First-principles data

Tl₂PtI₆ in P4/mnc was studied in r2SCAN+rVV10, where its density equals 7.02 g/cm3, its ΔE vs. competing phases equals -37 meV/atom and its cohesive energy equals 2.62 eV atom⁻¹. Within r2SCAN+U, BeFeF5 in C2/c is found to have a density of 2.96 g/cm3. MgMoF₆ in R3̄ was studied in r2SCAN+U, where its density equals 3.66 g/cm3 and its ΔE vs. competing phases equals -35 meV/atom. Within r2SCAN, Na5Zr2S3 in P-6m2 is found to have a density of 2.56 g/cm3, a ΔE vs. competing phases of 108 meV/atom, a cohesive energy of 3.60 eV atom⁻¹ and a D(E_F) of 0.47 per eV per atom. Te4O11F2 in C2 was studied in r2SCAN, where its density equals 6.23 g/cm3 and its ΔE vs. competing phases equals 41 meV/atom. Within r2SCAN, Y3Co2N3 in I4/mmm is found to have a density of 6.16 g/cm3, a ΔE vs. competing phases of 225 meV/atom, a cohesive energy of 5.77 eV atom⁻¹ and a D(E_F) of 0.08 per eV per atom. Fr₂MnF₅ in C2 was studied in r2SCAN+U+rVV10, where its density equals 6.37 g/cm3 and its ΔE vs. competing phases equals 9 meV/atom. Sr2Y2Fe4O11 in Pm was studied in r2SCAN, where its density equals 5.41 g/cm3, its ΔE vs. competing phases equals 49 meV/atom and its cohesive energy equals 5.81 eV atom⁻¹. NaCu₄S₄ in P3̄m1 was studied in r2SCAN, where its density equals 4.46 g/cm3, its ΔE vs. competing phases equals 4 meV/atom, its cohesive energy equals 3.64 eV atom⁻¹ and its D(E_F) equals 0.24 per eV per atom. Within r2SCAN+rVV10, Y2Se3 in P-3m1 is found to have a density of 4.83 g/cm3 and a cohesive energy of 5.47 eV atom⁻¹. Experimentally, Y2Se3 (Fddd) has a density of 5.13 g/cm³. Within r2SCAN, orthorhombic perovskite ScCrO₃ is found to have a density of 4.85 g/cm3 and a cohesive energy of 6.34 eV atom⁻¹. Within PBE, ThUOs₂B₆ in P6̄m2 is found to have a density of 12.85 g/cm3, a ΔE vs. competing phases of 50 meV/atom, a cohesive energy of 7.17 eV atom⁻¹ and a D(E_F) of 0.30 per eV per atom. MgCN₂ in R3̄m was studied in PBE, where its density equals 2.38 g/cm3, its ΔE vs. competing phases equals -260 meV/atom and its cohesive energy equals 5.58 eV atom⁻¹. Within PBE, TiRhAs in Pnma is found to have a density of 8.22 g/cm3, a ΔE vs. competing phases of -112 meV/atom, a cohesive energy of 5.54 eV atom⁻¹ and a D(E_F) of 0.17 per eV per atom. KBiS2 in Fd-3m was studied in r2SCAN, where its density equals 4.80 g/cm3, its ΔE vs. competing phases equals 20 meV/atom and its cohesive energy equals 3.17 eV atom⁻¹. Rb₂ZnCrF₆ in P4/mmm was studied in r2SCAN+U, where its density equals 4.62 g/cm3.